- an O vacancy with added NH near the interface of amorphous Al2O3 on amorphous InGaZnO4, 1.5 Å into the amorphous InGaZnO4 from interface 1: TASK (remark: one site in one model; the glass itself may hold the carrier; the same calculation in HSE06 missed its lab check) (+2/0) charge transition level above the VBM of amorphous InGaZnO4 0.72 eV